Simulation summary

With r2SCAN+rVV10, we obtain for monoclinic Cs2Zn3SiTe6 (C2/c) a calculated VBM–CBM gap of 1.07 eV.
Calculations on LuYNiRh (F-43m) with DFT-r2SCAN yield a calculated VBM–CBM gap of 0.00 eV.